Calculations on the reaction Si-C + HF → Si-F + H-C of one molecule with one Si-C bond in a-SiCN:H with 21 at.% H (modeled as Si46N32C26H28) (at one 1.96 Å bond picked for a low transition state, with the attacked Si bonded to 1 N and 3 C, and the leaving C to 4 Si at angles of 85°, 110° and 132° to the bond, with the molecule beside it, before it reacts) with r²SCAN+rVV10 (remark: the glass is a bond-switching model) yield a net atomic charge on the attacked Si (Bader) of 2.73 e, a partial charge (Bader) on the leaving C of -2.64 e, a QTAIM charge of the molecule's F atom of -0.81 e and a QTAIM charge of the transferred H atom of 0.71 e.
Calculations on the reaction PH3(g) → PH2* + H* (dissociative adsorption) at the two atoms of one dimer (bare Ge and bare Ge) on Si0.5Ge0.5 (001) 2x1, clean, fully strained to Si, in-plane strain −2.0% (2.36 nm² cell) with RPBE//r²SCAN+rVV10 (remark: r2SCAN+rVV10 missed its lab check on barriers; one random arrangement of the alloy; the adsorbed state is at another site) yield a forward reaction barrier from the adsorbed state of 1.22 eV.
Calculations on N2H4 adsorbed on Mo(110) in the presence of 1.7 preadsorbed ethylbenzene molecules per nm² (1.75 nm² cell, PhEt: ethylbenzene) with rev-vdW-DF2 (remark: the search may have missed a lower arrangement of the layer) yield a sum of net atomic Bader charges over the adsorbate of -0.03 e, an adsorption-induced work function change of -0.33 eV and a maximum harmonic vibrational wavenumber of the adsorbate of 3295 cm-1.
Calculations on Li and Ti co-doped wurtzite AlN (8.33% and 16.7% of cation sites, respectively) (stress-free, one quasi-random Al36Ti8Li4N48 cell, single domain) with r²SCAN+rVV10 (remark: not checked against measurements) yield a piezoelectric modulus e33 of 1.98 C/m2, a piezoelectric modulus e31 of -0.53 C/m2, a piezoelectric modulus e15 of -0.22 C/m2 and a piezoelectric stress constant e31,f of a clamped thin film of -1.42 C/m2.
With r²SCAN+rVV10, we obtain for one H2O molecule in organosilicate glass (SiCOH) with 25% of its bridges as Si-CH2-Si (Si32C16O48H32 model) (at one cell's bottleneck, in a ring of 7 Si and 7 O atoms, centred 2.32 Å from the nearest atom of the undisturbed glass, closest contact H to O 1.78 Å) (remark: the glass is a bond-switching model) a jump distance of 5.0 Å, a maximum displacement of any glass atom between the initial and final states of the hop of 0.1 Å, a diffusion barrier of that individual hop from its less stable site, with coarser settings of 0.23 eV and a single-hop migration barrier from the deeper site (coarser settings) of 0.44 eV.
With LDA, we obtain for B-doped m-ZrO2 (P21/c), 6.25 cat% B, with 1.56% compensating O vacancies (stress-free, one quasi-random Zr30B2O63 cell) (remark: not checked against measurements) a theoretical energy gap (counting any defect levels) of 3.64 eV.
With r²SCAN, we obtain for an O atom (bonded to 1 In, 1 Ga and 1 Zn; 2.73 Å from the defect) at an O vacancy (charge +2; the missing O was bonded to 2 In and 1 Zn; nearest metals In at 2.0 Å, In at 2.1 Å, Zn at 2.8 Å, Zn at 3.5 Å and Ga at 3.6 Å) in a-InGaZnO4 (remark: such values missed their lab check; a learned potential made the glass; includes a lasting rearrangement of the glass; the sign means little, as η is near 1) a C_Q(¹⁷O) of -3.34 MHz and an EFG asymmetry parameter η of 0.99.
Calculations on an O atom (in a molecule with no bond to the surface; bonded to C; accepting an H bond from O) of intact adsorbed acetic acid on α-cristobalite SiO2(101) surface with 2.4 OSi(CH3)3 and 2.4 OH groups per nm² (coverage 0.61 per nm²) with r²SCAN on r²SCAN+rVV10 geometries (remark: one of several forms of this termination; at best metastable, as a reacted form is lower) yield a Bader atomic charge q(O) in the electronic ground state of -1.23 e, a final-state Bader charge of O, including the core-hole charge of -0.70 e and an adsorbate Bader electron gain in the core-hole state (overstates charge transfer) of 0.10.